We ran HSE06 on CdHg2ZnTeS3 (Amm2) and found that its energy relative to the composition-weighted average of CdHg2ZnTe4 and CdHg2ZnS4 in their Amm2 forms is 10.60 meV per atom.